ωB97M-V/C-PCM//B3LYP-D4 gives In–N bond oxidation in InCl₂(H₂O)-NH₂ (InN cluster model) by aqueous Br₂ (3 additional explicit water molecules, 1 M etchant, stepwise oxidation) (remark: this method missed its lab check; includes the metal's uptake of water; the metal may hold too few waters) a Gibbs energy of the product complex relative to the separated reactants (25 °C) of -36.4 kJ/mol.